First-principles data

SnSi₄C₅ [#119], strained +3.6% in shear between [100] and [001]; MACE-MPA-0 (machine-learned potential); energy relative to the unstrained structure 7.419 meV/atom; stress in shear 5.735 GPa
InGaAsSb [#6]; GGA-PBE; lattice constant a 7.585 Å; lattice parameter b 4.380 Å; c-axis lattice parameter 7.601 Å; density 5.315 g cm⁻³; mean nearest-neighbor separation 2.619 Å; β (conventional cell) 109.4 deg